First-principles data

compound; case; functional; remark; result
reaction Ni(CH2CHCH2)(Cp)* → Ni(CH2CHCH2)* + (Cp)* on Ni-terminated δ-Ni2Si(100) (axes b < a < c) precovered with 2.9 N(CH3)2 per nm²; surface cell area 1.05 nm²; rev-vdW-DF2; "the barrier may be too high, as the path starts above the reactants' lowest state; the layer rearranges into a higher form than its reference, and a lower one may exist"; "transition-state Ni–C bond length for the bond being broken 2.99 Å; magnitude of the imaginary frequency at the transition state in the rigid-slab approximation 75 1/cm; net Bader charge of the adsorbate at the transition state -0.74 e; zero-point energy correction to the forward activation energy 0.00 eV"
the reaction Ni(C2H5)Cl* → NiCl* + C2H5* on Al-terminated Ni2Al3(10-11); -; rev-vdW-DF2; -; "transition-state Ni–C bond length for the bond being broken 3.10 Å; magnitude of the imaginary frequency at the transition state in the rigid-slab approximation 42 1/cm; net Bader charge of the adsorbate at the transition state -2.91 e; zero-point energy correction to the forward activation energy -0.02 eV"
reaction Ni(CH2CHCH2)(Cp)* → Ni(CH2CHCH2)* + (Cp)* on Ni/Si-terminated NiSi(111) precovered with 5.2 Cl per nm²; surface cell area 1.16 nm²; rev-vdW-DF2; "the saddle has no imaginary mode on a rigid slab; the layer rearranges into a higher form than its reference, and a lower one may exist; the search may have missed a lower arrangement of the layer; DFT didn't follow the whole path"; "transition-state Ni–C bond length for the bond being broken 2.42 Å; net Bader charge of the adsorbate at the transition state -0.68 e; zero-point energy correction to the forward activation energy -0.04 eV"